First-principles data

r2SCAN predicts that the Σ3 (441)/(225)[1-10] asymmetric tilt grain boundary in fcc Al has a radius of the largest sphere that contains no nucleus of 2.14 Å.